Q: What does r2SCAN give for the (11-20) surface of V2Mn5Co2Al3 [P-3m1]?
A: The E_surf is 2.09 J/m2.

Q: What does r2SCAN+rVV10 give for the (122) surface of NO2F [Aea2]?
A: The E_surf is 0.05 J/m2.

Task: estimate the r2SCAN+rVV10 result for the (0001) surface of Ta2Pb2CS2 [R-3m].
Answer: E_surf 0.33 J/m2

Task: estimate the r2SCAN result for the (01-12) surface of CoNi2Be3 [P-3m1] (NSP calculation).
Answer: E_surf 2.93 J/m2

Task: estimate the r2SCAN result for the (1 0 0) surface of La2Si7C5N4F2 [Cmc2_1] (remark: may be polar).
Answer: E_surf 3.57 J/m2

Task: estimate the r2SCAN result for the (21-34) surface of Y3ScO6 [R-3].
Answer: E_surf 1.36 J/m2

Task: estimate the r2SCAN+rVV10 result for the (0 1 1) surface of ordered BiBr2.5Cl0.5 [Pm].
Answer: E_surf 0.19 J/m2

Task: estimate the r2SCAN result for the (1 0 9) surface of Ta9Co8CuGa2Ge7 [I-4m2] (NSP calculation) (remark: may be polar).
Answer: E_surf 2.50 J/m2

Q: What does r2SCAN give for the (201) surface of Sc4S3 [Cmmm]?
A: The E_surf is 0.72 J/m2.

Task: estimate the r2SCAN result for the (10-12) surface of Cu5Si3 [P6_3/mcm] (remark: perhaps lowered by a distortion).
Answer: E_surf 0.50 J/m2

Task: estimate the r2SCAN+rVV10 result for the (011) surface of Sn4SiTe5 [P1].
Answer: E_surf 0.39 J/m2

Q: What does r2SCAN+rVV10 give for the (11-21) surface of Au2Bi3 [P6_3/mmc]?
A: The E_surf is 0.64 J/m2.

Task: estimate the r2SCAN result for the (10-10) surface of Zr7NbW [R3].
Answer: E_surf 1.78 J/m2

Q: What does r2SCAN give for the (111) surface of ZrNb2C3 [P4/nmm]?
A: The E_surf is 1.76 J/m2.

Task: estimate the r2SCAN result for the (11-20) surface of Co2Be6B [P-62m] (remark: perhaps lowered by a distortion).
Answer: E_surf 1.78 J/m2

Task: estimate the r2SCAN+rVV10 result for the (0001) surface of KCu3S2 [P-3m1] (remark: may be polar).
Answer: E_surf 0.75 J/m2